Simulation summary

- indium gallium sulfide InGa3S4 in #156: PBE+D3(BJ) min. optical phonon freq. at Γ (imag. as negative) 21.66 1/cm
- In2PAs in #115, -1% biaxial strain in the (100) plane: PET-OMat-S (machine-learned potential) min. optical phonon freq. at Γ (imag. as negative) 58.28 1/cm
- zinc germanium nitride in #156, +0.75% biaxial strain in the (0001) plane: PET-OMat-S+D3(BJ) (machine-learned potential) min. optical phonon freq. at Γ (imag. as negative) 121.4 1/cm
- gold scandium selenide AuScSe2 in #156: DFT (PBE) (remark: doubtful: it relaxed to a cell whose proportions differ from the given one's by over 8%) min. optical phonon freq. at Γ (imag. as negative) 59.09 1/cm
- wurtzite AlSb in P63mc: DFT (PBEsol) min. optical phonon freq. at Γ (imag. as negative) 44.20 1/cm
- Si3GeSn2 in I-4m2, at 1 GPa: DFT (PBEsol) min. optical phonon freq. at Γ (imag. as negative) 60.73 1/cm
- lead monoxide, ultrathin sheet, +1% biaxial strain in its plane: DFT-LDA min. optical phonon freq. at Γ (imag. as negative) 82.60 1/cm
- WMoP2As2 in #8: PET-OMAD-S (machine-learned potential) min. optical phonon freq. at Γ (imag. as negative) 148.3 1/cm